Q: What does HSE06 give for Cl4Cs2Sn [I4/mmm]?
A: The calculated band gap is 2.0 eV.

Task: estimate the GW (G0W0@r2SCAN) result for scheelite-type KO4Tc (start: r²SCAN).
Answer: calculated band gap 6.3 eV

Q: What does r2SCAN give for Ga2NiZr [I4mm]?
A: The E_f is -0.6 eV per atom.

Q: What does r2SCAN give for CaH11Y3 [R3m]?
A: The ρ is 3.60 g/cc, the formation energy ΔEcp relative to the most competing phases is 3 meV/atom and the cohesive energy is 3.38 eV per atom.